DFT results

zinc-blende BN, point defect Cl_N, charge state +2, free-carrier scattering neglected, defect concentration 1 × 10²⁰ cm⁻³
functional: PBEsol (partly with r2SCAN force constants) + T-matrix and Boltzmann transport
remark: the same calculation in r2SCAN missed its lab check on dopants that give free carriers; the defect's scattering is probably a little low; from a small supercell, whose images affect the defect strongly
lattice thermal conductivity at 300 K with a boundary scattering length of 20 nm: 56.8 W m⁻¹ K⁻¹
lattice thermal conductivity at 300 K with a boundary scattering length of 100 nm: 139 W m⁻¹ K⁻¹
lattice thermal conductivity at 300 K with a boundary scattering length of 1000 nm: 270 W m⁻¹ K⁻¹

monoclinic HfO2 [P21/c], point defect F_O, O site with CN = 3, q = +1, defect conc. 1E20/cm3, excl. free-carrier scattering, direction-averaged
functional: PBEsol (partly with r2SCAN force constants) + T-matrix and Boltzmann transport
remark: the same calculation in r2SCAN missed its lab check on dopants that give free carriers; the defect's scattering is probably a little low; the host's anharmonic force constants fit less well than usual
lattice thermal conductivity at 300 K with a boundary scattering length of 20 nm: 5.16 W m⁻¹ K⁻¹
lattice thermal conductivity at 300 K with a boundary scattering length of 100 nm: 8.12 W m⁻¹ K⁻¹
lattice thermal conductivity at 300 K with a boundary scattering length of 1000 nm: 11.3 W m⁻¹ K⁻¹

zinc-blende GaP [F-43m], F on P's site, neutral, F relaxed off the site, like an interstitial beside a vacancy
functional: HSE06 (partly with r2SCAN force constants) + T-matrix and Boltzmann transport
remark: the same calculation in r2SCAN missed its lab check
lattice heat conductivity for 1 × 10¹⁷ defects per cubic centimetre at 300 K: 113 W m⁻¹ K⁻¹
κL at 300 K with 1 × 10¹⁸ defects/cm³: 105 W m⁻¹ K⁻¹
300 K lattice thermal conductivity at a defect density of 1E19 cm-3: 73.2 W m⁻¹ K⁻¹
kph (300 K, defect conc. 1e20 cm⁻³): 33.6 W m⁻¹ K⁻¹
phononic thermal conductivity at 300 K with 1 × 10²¹ defects per cubic centimetre: 13.7 W m⁻¹ K⁻¹

diamond cubic Si, point defect Co_Si, uncharged, spin magnetic moment 1 μB
functional: HSE06 (partly with r2SCAN force constants) + T-matrix and Boltzmann transport
remark: the same calculation in r2SCAN missed its lab check; leaves out scattering by the defect's spin or reorientation; rough, as it's largely extrapolated to long waves; rough, as its electronic state depends on the k-points
phononic thermal conductivity at 300 K with 1 × 10²¹ defects per cubic centimetre: 13.6 W m⁻¹ K⁻¹

4H-SiC, point defect N_i, 4H polytype, neutral, 1 unpaired electron, averaged over directions
functional: HSE06 (partly with r2SCAN force constants) + T-matrix and Boltzmann transport
remark: the same calculation in r2SCAN missed its lab check; leaves out scattering by the defect's spin or reorientation; from a small supercell, whose images affect the defect strongly
lattice heat conductivity for 1 × 10¹⁷ defects per cubic centimetre at 300 K: 471 W m⁻¹ K⁻¹
κL at 300 K with 1 × 10¹⁸ defects/cm³: 462 W m⁻¹ K⁻¹
300 K lattice thermal conductivity at a defect density of 1E19 cm-3: 401 W m⁻¹ K⁻¹
kph (300 K, defect conc. 1e20 cm⁻³): 241 W m⁻¹ K⁻¹
phononic thermal conductivity at 300 K with 1 × 10²¹ defects per cubic centimetre: 110 W m⁻¹ K⁻¹

wurtzite GaN [P63mc], point defect Cr_Ga, q = +1, S = 2/2, without phonon–carrier scattering, orientational average
functional: PBEsol (partly with r2SCAN force constants) + T-matrix and Boltzmann transport
remark: the same calculation in r2SCAN missed its lab check on dopants that give free carriers; the defect's scattering is probably a little low; leaves out scattering by the defect's spin or reorientation; the change in the bonds probably reaches beyond the atoms calculated; from a small supercell, whose images affect the defect strongly
lattice heat conductivity for 1 × 10¹⁷ defects per cubic centimetre at 300 K: 224 W m⁻¹ K⁻¹
κL at 300 K with 1 × 10¹⁸ defects/cm³: 224 W m⁻¹ K⁻¹
300 K lattice thermal conductivity at a defect density of 1E19 cm-3: 217 W m⁻¹ K⁻¹
kph (300 K, defect conc. 1e20 cm⁻³): 176 W m⁻¹ K⁻¹
phononic thermal conductivity at 300 K with 1 × 10²¹ defects per cubic centimetre: 97.4 W m⁻¹ K⁻¹

ZnInGaO4 [R3m], Si on Zn's site, ordered model, charge +2, no free-carrier scattering, 1e20 defects/cm³, averaged over directions
functional: r2SCAN + T-matrix and Boltzmann transport
remark: this method missed its lab check on dopants that give free carriers; the real, disordered material conducts heat much less well
κ_lat at 300 K with the defects modeled as pure mass disorder: 23.7 W m⁻¹ K⁻¹

bixbyite In2O3 [Ia-3], Ti on In's site, C2-symmetric In site, charge +1, no free-carrier scattering, 1e20 defects/cm³
functional: PBEsol (partly with r2SCAN force constants) + T-matrix and Boltzmann transport
remark: the same calculation in r2SCAN missed its lab check on dopants that give free carriers; the defect's scattering is probably a little low
lattice thermal conductivity κL at 300 K including only the force-constant perturbation of the defect: 12.2 W m⁻¹ K⁻¹

zinc-blende AlAs [F-43m], P on As's site, neutral, 1e20 defects/cm³
functional: HSE06 (partly with r2SCAN force constants) + T-matrix and Boltzmann transport
remark: the same calculation in r2SCAN missed its lab check
lattice thermal conductivity at 300 K with a boundary scattering length of 20 nm: 8.22 W m⁻¹ K⁻¹
lattice thermal conductivity at 300 K with a boundary scattering length of 100 nm: 20.1 W m⁻¹ K⁻¹
lattice thermal conductivity at 300 K with a boundary scattering length of 1000 nm: 43.1 W m⁻¹ K⁻¹

wurtzite AlN, point defect Ru_Al, defect charge +1, conc. 1E20 cm-3, w/o free-carrier scattering, directional avg.
functional: r2SCAN + T-matrix and Boltzmann transport
remark: this method missed its lab check on dopants that give free carriers
κ_lat at 300 K with the defects modeled as pure mass disorder: 153 W m⁻¹ K⁻¹

α-Ge, point defect S_Ge, defect charge +1, spin moment 1 μB, 1×10²⁰ defects per cm³, phonon-electron scattering not included
functional: HSE06 (partly with r2SCAN force constants) + T-matrix and Boltzmann transport
remark: the same calculation in r2SCAN missed its lab check on dopants that give free carriers; leaves out scattering by the defect's spin or reorientation; from a small supercell, whose images affect the defect strongly
lattice thermal conductivity at 300 K with a boundary scattering length of 20 nm: 6.82 W m⁻¹ K⁻¹
lattice thermal conductivity at 300 K with a boundary scattering length of 100 nm: 12.3 W m⁻¹ K⁻¹
lattice thermal conductivity at 300 K with a boundary scattering length of 1000 nm: 18.6 W m⁻¹ K⁻¹

zinc-blende BAs, point defect Be_B, charge state -1, free-carrier scattering neglected, defect concentration 1 × 10²⁰ cm⁻³
functional: HSE06 (partly with r2SCAN force constants) + T-matrix and Boltzmann transport
remark: the same calculation in r2SCAN missed its lab check on dopants that give free carriers
κ_lat at 300 K with the defects modeled as pure mass disorder: 1610 W m⁻¹ K⁻¹
lattice thermal conductivity κL at 300 K including only the force-constant perturbation of the defect: 313 W m⁻¹ K⁻¹

zinc-blende GeSi [F-43m], interstitial Zn, ordered model, neutral, 1e20 defects/cm³
functional: HSE06 (partly with r2SCAN force constants) + T-matrix and Boltzmann transport
remark: the same calculation in r2SCAN missed its lab check; from a small supercell, whose images affect the defect strongly; the real, disordered material conducts heat much less well
lattice thermal conductivity κL at 300 K with the defect modeled as a massless force-constant perturbation: 79.0 W m⁻¹ K⁻¹

zinc-blende GaAs [F-43m], Li on Ga's site, charge -2, no free-carrier scattering
functional: r2SCAN + T-matrix and Boltzmann transport
remark: this method missed its lab check on dopants that give free carriers; the defect's scattering is probably a little low; the change in the bonds probably reaches beyond the atoms calculated
lattice heat conductivity for 1 × 10¹⁷ defects per cubic centimetre at 300 K: 42.5 W m⁻¹ K⁻¹
κL at 300 K with 1 × 10¹⁸ defects/cm³: 42.1 W m⁻¹ K⁻¹
300 K lattice thermal conductivity at a defect density of 1E19 cm-3: 38.6 W m⁻¹ K⁻¹
kph (300 K, defect conc. 1e20 cm⁻³): 24.1 W m⁻¹ K⁻¹
phononic thermal conductivity at 300 K with 1 × 10²¹ defects per cubic centimetre: 9.30 W m⁻¹ K⁻¹

cubic Mg1 O1 [Fm-3m], point defect B_Mg, q = 0, 1 unpaired e⁻, off-site B, n_def = 1 × 10²⁰ cm⁻³
functional: HSE06 (partly with r2SCAN force constants) + T-matrix and Boltzmann transport
remark: the same calculation in r2SCAN missed its lab check; leaves out scattering by the defect's spin or reorientation
κ_lat at 300 K with the defects modeled as pure mass disorder: 52.4 W m⁻¹ K⁻¹
lattice thermal conductivity κL at 300 K including only the force-constant perturbation of the defect: 40.0 W m⁻¹ K⁻¹

alpha-Al2O3 [R-3c], point defect Ge_Al, defect charge -3, Ge in a relaxed off-site position, scattering by free carriers excluded, 1e20 defects per cm³, mean over crystal directions
functional: r2SCAN + T-matrix and Boltzmann transport
remark: this method missed its lab check on dopants that give free carriers; may not be converged in the phonon mesh
κ_lat at 300 K with the defects modeled as pure mass disorder: 34.1 W m⁻¹ K⁻¹

β-Si3N4 [P63/m], Pt on Si's site, charge -4, Pt relaxed off the site, no free-carrier scattering, 1e20 defects/cm³
functional: HSE06 (partly with r2SCAN force constants) + T-matrix and Boltzmann transport
remark: the same calculation in r2SCAN missed its lab check on dopants that give free carriers; the defect's scattering is probably a little low; this method makes the pure crystal's conductivity far too high
κL (⊥ c, 300 K): 34.2 W m⁻¹ K⁻¹
phonon thermal conductivity parallel to the c-axis at T = 300 K: 60.5 W m⁻¹ K⁻¹

monoclinic ZrO2 [P21/c], N on O's site, threefold O site, charge -1, no free-carrier scattering, 1e20 defects/cm³, axes a < b < c
functional: r2SCAN + T-matrix and Boltzmann transport
remark: this method missed its lab check on dopants that give free carriers; the defect's scattering is probably a little low; the host's anharmonic force constants fit less well than usual
lattice thermal conductivity along the a axis at 300 K: 10.4 W m⁻¹ K⁻¹
lattice contribution to the thermal conductivity along [010] at 300 K: 12.1 W m⁻¹ K⁻¹
phonon thermal conductivity normal to the (001) plane at 300 K: 9.19 W m⁻¹ K⁻¹

diamond (C), point defect F_C, uncharged, spin moment 1 μB per defect, 1e20 defects per cm³
functional: PBEsol (partly with r2SCAN force constants) + T-matrix and Boltzmann transport
remark: the same calculation in r2SCAN missed its lab check; leaves out scattering by the defect's spin or reorientation; from a small supercell, whose images affect the defect strongly
lattice thermal conductivity at 300 K with a boundary scattering length of 20 nm: 62.9 W m⁻¹ K⁻¹
lattice thermal conductivity at 300 K with a boundary scattering length of 100 nm: 160 W m⁻¹ K⁻¹
lattice thermal conductivity at 300 K with a boundary scattering length of 1000 nm: 299 W m⁻¹ K⁻¹

zincite (ZnO), point defect Ta_Zn, defect charge +3, conc. 1E20 cm-3, w/o free-carrier scattering, directional avg.
functional: PBEsol (partly with r2SCAN force constants) + T-matrix and Boltzmann transport
remark: the same calculation in r2SCAN missed its lab check on dopants that give free carriers
κ_lat at 300 K with the defects modeled as pure mass disorder: 30.7 W m⁻¹ K⁻¹

ZB InAs, point defect H_As, relaxed off-site H, interstitial–vacancy-like configuration, defect charge +2, excluding scattering by free electrons and holes
functional: r2SCAN + T-matrix and Boltzmann transport
remark: this method missed its lab check on dopants that give free carriers; the defect's scattering is probably a little low; the host's gap nearly or wholly closes in this functional
lattice heat conductivity for 1 × 10¹⁷ defects per cubic centimetre at 300 K: 24.0 W m⁻¹ K⁻¹
κL at 300 K with 1 × 10¹⁸ defects/cm³: 22.7 W m⁻¹ K⁻¹
300 K lattice thermal conductivity at a defect density of 1E19 cm-3: 17.0 W m⁻¹ K⁻¹
kph (300 K, defect conc. 1e20 cm⁻³): 8.44 W m⁻¹ K⁻¹
phononic thermal conductivity at 300 K with 1 × 10²¹ defects per cubic centimetre: 3.35 W m⁻¹ K⁻¹

rutile SnO2, tin-site vanadium, charge state +1, free-carrier scattering neglected, defect concentration 1 × 10²⁰ cm⁻³
functional: HSE06 (partly with r2SCAN force constants) + T-matrix and Boltzmann transport
remark: the same calculation in r2SCAN missed its lab check on dopants that give free carriers; the defect's scattering is probably a little low; the change in the bonds probably reaches beyond the atoms calculated; rough, as an atom is too loosely held to be harmonic
κL (⊥ c, 300 K): 32.0 W m⁻¹ K⁻¹
phonon thermal conductivity parallel to the c-axis at T = 300 K: 45.8 W m⁻¹ K⁻¹

zinc-blende InP, point defect H_P, charge state 0, off-center H resembling a vacancy-interstitial pair, defect density 1e20 cm⁻³
functional: PBEsol (partly with r2SCAN force constants) + T-matrix and Boltzmann transport
remark: the same calculation in r2SCAN missed its lab check
κ_lat at 300 K with the defects modeled as pure mass disorder: 45.4 W m⁻¹ K⁻¹
lattice thermal conductivity κL at 300 K including only the force-constant perturbation of the defect: 14.7 W m⁻¹ K⁻¹

cubic Al1 Sb1 [F-43m], point defect Si_Al, charge state +1, free-carrier scattering neglected, defect concentration 1 × 10²⁰ cm⁻³
functional: HSE06 (partly with r2SCAN force constants) + T-matrix and Boltzmann transport
remark: the same calculation in r2SCAN missed its lab check on dopants that give free carriers
κ_lat at 300 K with the defects modeled as pure mass disorder: 68.5 W m⁻¹ K⁻¹

zinc-blende AlP [F-43m], S on P's site, charge +1, no free-carrier scattering
functional: HSE06 (partly with r2SCAN force constants) + T-matrix and Boltzmann transport
remark: the same calculation in r2SCAN missed its lab check on dopants that give free carriers; the defect's scattering is probably a little low
lattice heat conductivity for 1 × 10¹⁷ defects per cubic centimetre at 300 K: 105 W m⁻¹ K⁻¹
κL at 300 K with 1 × 10¹⁸ defects/cm³: 105 W m⁻¹ K⁻¹
300 K lattice thermal conductivity at a defect density of 1E19 cm-3: 104 W m⁻¹ K⁻¹
kph (300 K, defect conc. 1e20 cm⁻³): 97.5 W m⁻¹ K⁻¹
phononic thermal conductivity at 300 K with 1 × 10²¹ defects per cubic centimetre: 68.8 W m⁻¹ K⁻¹